formula  symmetry  functional  remark  highest zone-center phonon [cm-1]
SnCdPb₃Te₅  Cm  PBEsol  doubtful: it relaxed to a cell whose proportions differ from the given one's by over 8%; without LO-TO splitting  130
Au8Ag3Al2  Cmmm  MACE-MPA-0 (machine-learned potential)  without LO-TO splitting  278
ZrHf₄C₂N₃  I4mm  PET-OMat-S (machine-learned potential)  without LO-TO splitting  586
CoRh₄Ir₅  P4/mmm  r2SCAN  doubtful; without LO-TO splitting  250